PET-OMat-S (machine-learned potential) predicts that rhombohedral NiSc2SiO6 (space group R-3) has an elastic tensor component C44 of 66.31 GPa, a highest phonon frequency at q = 0 for the cell used in the calculation of 725.6 cm⁻¹, a Voigt-Reuss-Hill Poisson ratio ν_VRH of 0.295, a speed of sound (longitudinal, polycrystalline) of 7.443 km s⁻¹, a polycrystalline shear wave velocity of 4.013 km s⁻¹ and an elastic-constant Debye temperature TD of 615.8 K.

PBEsol predicts that monoclinic Zn2SnTe2Se2 (space group P2) (at 4 GPa) (remark: without LO-TO splitting) has a maximum zone-center phonon frequency (no LO-TO splitting) of 230 cm⁻¹.

r²SCAN predicts that monoclinic Ta2Nb2AsP3 (space group Cm) has an average bond length from Nb to its 6 closest atoms of 2.559 Å and an average bond length from Ta to its 6 closest atoms of 2.559 Å.

PBEsol gives rhombohedral BaBi2ZrO6 (space group R-3) (at 3 GPa) a lowest zone-centre optic mode frequency (negative when imaginary) of 52.90 cm⁻¹, an average electronic part of the relative permittivity of 5.340, a long-wavelength index of refraction (isotropic average) of 2.311 and a birefringence Δn (ne − no) of -0.064.